| Compound | System | Theory | Remark | Charge state with minimum formation energy at the Al₀.₂₅Ga₀.₇₅N VBM [e] | Equilibrium charge state with EF at the conduction band edge of Al₀.₂₅Ga₀.₇₅N [e] |
|---|---|---|---|---|---|
| an O vacancy with added 2 H near the interface of Al2O3 on Al0.25Ga0.75N(0001) | 0.8 Å into the amorphous Al2O3 from interface 1, the Ga face, (0001), of Al0.25Ga0.75N against Al2O3 | HISS | one site in one model; shallow levels aren't counted; the passivant doesn't stay bonded at the defect; includes a wider rearrangement of the stack; its depth differs with its charge | 4 | 0.00 |
| Al vacancy near the SiO₂/Al₀.₂₅Ga₀.₇₅N interface, polar faces of Al₀.₂₅Ga₀.₇₅N | 0.6 Å into the Al0.25Ga0.75N from interface 1, the metal face, (0001), of Al0.25Ga0.75N against SiO2, at a site bonded to 3 N + 1 O | r2SCAN meta-GGA | one site in one model; shallow levels aren't counted; the defect moves or rebonds away from this site; includes a wider rearrangement of the stack | 3 | -3 |